{"formula": "BiAsAl2O6", "sg": "Pm", "xc": "DFT (PBE)", "enthalpy of mixing ΔH_mix from the R3m end members BiAlO3 and AsAlO3 [meV per atom]": 11.60}